[SevenNet-0 (machine-learned potential)] tetragonal Ti₂C (dititanium carbide) in I4₁/amd, no. 141, Sn-on-Ti substitution (SnTi), 1 in 16: ΔE_sub = 1.53 eV
[HSE06] Na2TlPO4 in I-42m, F substituting for O, 1 in 16 (remark: doubtful: it includes the strain energy of another functional's geometry): ΔE_sub = 1.84 eV